crystal  space group  case  functional  result
Zr2Ti2SnSb  I4mm, no. 107  -  WC  volume per atom 20.4 Å3/atom
CdSe  P42/mnm, no. 136  [110], [001] shear strain component = +3.6%  r2SCAN  strain energy per atom 1.396 meV atom⁻¹; shear stress 0.410 GPa
TiAgAl  P63/mmc, no. 194  keeping the TiPdAl lattice  PBEsol  density of states within about 0.2 eV of the Fermi energy 0.815 states/eV per atom
TaSe2  R-3m, no. 166  [1-100], [11-20] shear strain component = +1.12%  r²SCAN+D3(BJ)  mean NN distance 2.587 angstrom; shortest Ta–neighbor distance in the first coordination shell 2.587 angstrom; longest Ta bond length in the first coordination shell 2.593 angstrom
SrZnCdF6  P312, no. 149  (0001) plane strained biaxially by -1%  mBEEF  strain energy per atom 1.044 meV atom⁻¹; mean in-plane stress (negative in compression) -0.921 GPa
K3In2Br5  I4/mmm, no. 139  -  BLYP  ΔH_f -1.72 eV per atom
GaAl2N2Sb  I-4m2, no. 119  keeping the GaAl2N2As lattice  HSE06  calculated energy gap 0.00 eV
ZrNb2Pt  P42/mmc  -  PBEsol  bulk resistivity at room temperature 41.2 uOhm cm
TiCrMo  Imma, no. 74  -  HSE06  density of states within about 0.2 eV of the Fermi energy 0.407 states/eV per atom
Ag3NO3Se  R3c, no. 161  -  HSE06  ΔH_f -0.03 eV per atom
MoGa  Cmcm, no. 63  -  HSE06  calculated energy gap 0.00 eV
Ta2AuAl  P4/mmm  -  HSEsol  c13 144.0 GPa; c33 289.9 GPa; c44 129.4 GPa; ν_H 0.313; longitudinal sound speed in the polycrystalline material 4.582 km/s; transverse sound velocity v_t of the polycrystalline aggregate 2.391 km/s